acac elimination, SiCl3OC(CH3)(CHC(CH3)(O))* → acac* + SiCl3*, on Ni/Si-terminated NiSi(010) (b < a < c axis convention), acac: acetylacetonate / harmonic transition-state theory on RPBE//rev-vdW-DF2 (remark: the path may rise further; may include a sideways shift of the top layer, which this method favours; only an estimate, as no saddle converged) / log10(k_rev/s⁻¹) at 300 °C, per site at unit coverages -1.7 / log10 of the probability of reaction per surface impingement from the gas at 300 °C -9.0
conversion of adsorbed RuCl2(CO)3 and adsorbed boron into adsorbed RuCl(CO)3 and adsorbed BCl on Ru(0001) / harmonic transition-state theory on optB88-vdW//rev-vdW-DF2 (remark: the same calculation in rev-vdW-DF2 missed its lab check on barriers; a ligand is bound by another atom than usual) / log10(k_rev/s⁻¹) at 300 °C, per site at unit coverages 1.6
the reaction SiCl4* → SiCl3* + Cl* on Ni-terminated δ-Ni2Si(100) (axes b < a < c) precovered with 2.9 PF3 per nm², 1.05 nm² cell / harmonic transition-state theory on RPBE//rev-vdW-DF2 (remark: the layer rearranges into a higher form than its reference, and a lower one may exist; the saddle is mainly another motion than the bond's breaking) / log10(k_rev/s⁻¹) at 300 °C, per site at unit coverages 0.1
the reaction CoCp2* + O* → Co(cyclo[CCHCHCHCH])(Cp)* + OH* on Co(0001) / harmonic transition-state theory on RPBE//rev-vdW-DF2 (remark: an adsorbate's ring lies on the surface, and has nearly left its metal) / log10(k_rev/s⁻¹) at 300 °C, per site at unit coverages 1.4
the reaction Cu(CF3C(O)CC(CF3)O)(hfac)* → Cu(hfac)* + CF3C(O)CC(CF3)O* on Al/Cu-terminated θ-CuAl2(101), hfac: hexafluoroacetylacetonate / harmonic transition-state theory on r2SCAN+rVV10//rev-vdW-DF2 (remark: the same calculation in rev-vdW-DF2 missed its lab check on barriers) / log10(k_rev/s⁻¹) at 300 °C, per site at unit coverages -7.3
the reaction CCCHCHCC* → CHCHCC* + C2* on Si/Ti-terminated Ti5Si3(0001) / harmonic transition-state theory on rev-vdW-DF2 (remark: this method missed its lab check on barriers; the program warned about an electronic state; an adsorbed atom has sunk below the surface) / log10(k_rev/s⁻¹) at 300 °C, per site at unit coverages -14.3
CH3CH2I* dissociation into CH3CHI* + H* on the Rh(111) surface at an acac coverage of 1.9 nm⁻², 1.57 nm² cell, acac: acetylacetonate / harmonic transition-state theory on RPBE//rev-vdW-DF2 / log10(k_rev/s⁻¹) at 300 °C, per site at unit coverages 6.2
ALD surface step BH3* + F* → BH2* + HF* on Ir(211) with 12.8 nm⁻² of preadsorbed F, simulation cell of 1.09 nm² in the surface plane / harmonic transition-state theory on RPBE//rev-vdW-DF2 (remark: a bond is so stretched that an adsorbate may be little more than its pieces; the layer rearranges into a higher form than its reference, and a lower one may exist; an adsorbed state may be short-lived) / log10(k_rev/s⁻¹) at 300 °C, per site at unit coverages -2.4
decomposition of *CH3OH to *CH3 and *OH on CO-modified Mo(110) (CO coverage 12.5 nm⁻²), simulation cell of 1.12 nm² in the surface plane / harmonic transition-state theory on RPBE//rev-vdW-DF2 / log10(k_rev/s⁻¹) at 300 °C, per site at unit coverages 1.1 / log10 of the probability of reaction per impinging gas molecule at 300 °C, provided the layer does not block it -26.2
SiBr2CH3* → SiBrCH3* + Br* on the Si-terminated (10-11) surface of hexagonal MoSi2 / harmonic transition-state theory on RPBE//rev-vdW-DF2 (remark: the surface itself rearranges; no saddle, as the path falls straight to the products) / log10(k_rev/s⁻¹) at 300 °C, per site at unit coverages 5.3
reaction SiH3CH3* → CH3* + SiH3* on Si-terminated NbSi2(10-12) precovered with 7.8 CH3 per nm², simulation cell of 1.53 nm² in the surface plane / harmonic transition-state theory on r2SCAN+rVV10//rev-vdW-DF2 (remark: the same calculation in rev-vdW-DF2 missed its lab check on clean surfaces' barriers; the surface itself rearranges; the layer rearranges into a higher form than its reference, and a lower one may exist; the barrier may be far too high, as the path may not begin at the reactant's lowest pose; may include a further rebuilding of the surface; only an estimate, as no saddle converged) / log10(k_rev/s⁻¹) at 300 °C, per site at unit coverages 5.2
SiH2Cl2* dissociation into SiH2Cl* + Cl* on ScSi(010) (Sc/Si termination, c < a < b setting) / harmonic transition-state theory on RPBE//rev-vdW-DF2 (remark: it probably has a faster way to split; no saddle was found on the path) / log10(k_rev/s⁻¹) at 300 °C, per site at unit coverages 6.2
the reaction H2* → 2 H* on Al-terminated RuAl(100) precovered with 3.7 N(CH3)2 per nm², 1.07 nm² cell / harmonic transition-state theory on optB88-vdW//rev-vdW-DF2 (remark: the same calculation in rev-vdW-DF2 missed its lab check on clean surfaces' barriers; the layer has a lower arrangement that the search missed; counts from the reactant's rearranged layer) / log10(k_rev/s⁻¹) at 300 °C, per site at unit coverages 1.7 / log10 of the probability of reaction per impinging gas molecule at 300 °C, provided the layer does not block it -9.7
reaction SiH4* + F* → SiH3* + HF* on Si-terminated PtSi(011) (axes b < a < c) precovered with 5.1 F per nm², simulation cell of 1.58 nm² in the surface plane / harmonic transition-state theory on RPBE//rev-vdW-DF2 (remark: the barrier may be too high, as the path starts above the reactants' lowest state) / log10(k_rev/s⁻¹) at 300 °C, per site at unit coverages -2.2
reaction H2* → 2 H* on Ru/Si-terminated CsCl-type RuSi(110) precovered with 8.2 Cl per nm², simulation cell of 0.97 nm² in the surface plane / harmonic transition-state theory on rev-vdW-DF2 (remark: this method missed its lab check on clean surfaces' barriers; the surface itself rearranges; the layer rearranges into a lower form than its reference; the layer has a lower arrangement that the search missed; the search may have missed a lower arrangement of the layer) / log10(k_rev/s⁻¹) at 300 °C, per site at unit coverages 9.9
SiH3N(C(CH3)(NCH3))(CH3)* → Me-amd* + SiH3* on the Co/Si-terminated CoSi2(110) surface, Me-amd: N,N'-dimethylacetamidinate / harmonic transition-state theory on RPBE//rev-vdW-DF2 (remark: it probably has a faster way to split; DFT didn't follow the whole path) / log10(k_rev/s⁻¹) at 300 °C, per site at unit coverages -4.5 / log10 of the probability of reaction per surface impingement from the gas at 300 °C -14.1